DFT results

A surface Ga atom (bonded to 3 O, and to Cl of the adsorbate; 0.1 Å below the adsorbate-free surface's top heavy atom) beside reacted Cl2 (split into Cl (on O) and Cl (on Ga)) on bare β-Ga2O3(010) (coverage 0.73 per nm²) was studied in PBEsol ΔSCF on r²SCAN+rVV10 geometries (remark: its lab check passed, but had no case like this; the surface is metastable, as it has a lower form; other products may be lower), where its XPS chemical shift of Ga 2p3/2 from the substrate component equals 0.22 eV.
A surface Ga atom (bonded to 3 As, and to As of the adsorbate; 0.6 Å below the adsorbate-free surface's top heavy atom) beside intact adsorbed AsH3 on In0.5Ga0.5As(110) (clean surface) (coverage 0.69 per nm²) was studied in PBEsol ΔSCF on r²SCAN+rVV10 geometries (remark: its lab check passed, but had no case like this; the alloy is an ordered stand-in), where its XPS chemical shift of Ga 2p3/2 from the substrate component equals 0.12 eV.
Within HSE06 ΔSCF on r²SCAN+rVV10 geometries, a surface Ga atom (bonded to 3 N, and to Cl of the adsorbate; 1.7 Å below the adsorbate-free surface's top heavy atom) beside reacted SiMe3Cl (split into C3H10OSi (with OH from the slab, with no bond to the surface) and Cl (on Ga)) on (OH + H)/GaN(10-10) (one Ga-OH bond per top Ga, one N-H bond per top N) (coverage 1.01 per nm²) (remark: its lab check passed, but had no case like this; other products may be lower) is found to have a XPS chemical shift of Ga 2p3/2 from the substrate component of 0.49 eV.
Within HSE06 ΔSCF on r²SCAN+rVV10 geometries, a surface Ga atom (bonded to 3 O, and to N of the adsorbate; 1.3 Å below the adsorbate-free surface's top heavy atom) beside the adsorbed product of the step O-Sn(iPr)(NMe2)2* + H2O → O-Sn(iPr)(NMe2)(OH)* + HNMe2 (earlier: Sn(iPr)(NMe2)3 binds at O-H and loses NMe2 as HNMe2) on amorphous InGaZnO4 with a surface OH density of 6.9 nm⁻² (coverage 0.86 per nm²) (remark: its lab check passed, but had no case like this; one small patch, and a learned potential made the glass; the surface is metastable, as it has a lower form; the product may have lower forms) is found to have a XPS chemical shift of Ga 2p3/2 from the substrate component of 0.44 eV.